Within GGA-PBEsol, NaLiNbSe2 (P3m1) is found to have a density of states within about 0.2 eV of the Fermi energy of 0.400 states/eV per atom. HfZrNbN3 (I4mm) (+1% biaxial strain in the (110) plane) was studied in r²SCAN, where its E$_{strained}$ − E$_{unstrained}$ equals 4.237 meV per atom and its mean biaxial stress (tension positive) equals 6.187 GPa. Within PET-OMAD-S (machine-learned potential), willemite-II silicon nitride (uniaxially strained by +1% along [111]) is found to have an E$_{strained}$ − E$_{unstrained}$ of 1.423 meV per atom and a longitudinal stress in uniaxial tension (+) or compression (−) of 4.749 GPa. Within GGA-PBEsol, Ca3P2 (P-3m1) (+1% uniaxial strain along [11-20]) (remark: without LO-TO splitting) is found to have a highest phonon wavenumber at q = 0 (without LO–TO splitting) of 272 1/cm. Within GGA-PBEsol, Ga$_5$As$_4$Sb (Cm, no. 8) (remark: doubtful) is found to have a mass density of 5.312 g cm⁻³. Within HSE, a free-standing 2D crystal of WMoO$_6$ (remark: doubtful) is found to have an ionization energy of 9.0 eV. Within revPBE, TaNbCo$_4$ (P-6m2, no. 187) (NM calculation) is found to have a density of states within about 0.4 eV of the Fermi energy of 1.429 states/eV per atom. Within r²SCAN, WMoIrCoCu$_4$ (Amm2, no. 38) is found to have a density of states within about 0.2 eV of the Fermi energy of 0.879 states/eV per atom. Within PET-OMat-S (machine-learned potential), AgBiO$_2$ (C2/m, no. 12) (uniaxially strained by -1.2% along [001]) is found to have a cell volume per atom of 19 Å³ per atom. FeGa$_2$Se$_4$ (I-42m, no. 121) was studied in PET-OMat-S (machine-learned potential), where its cell volume per atom equals 25 Å³ per atom. Within GGA-PBE, WMoRhCo (Pmmm, no. 47) (P = 7.5 GPa) is found to have a calculated VBM–CBM gap of 0.0 eV. MoPtP$_2$F$_2$ (P3m1, no. 156) (P = 1.5 GPa) was studied in TPSS (remark: doubtful), where its density of states within about 0.2 eV of the Fermi energy equals 0.426 states/eV per atom.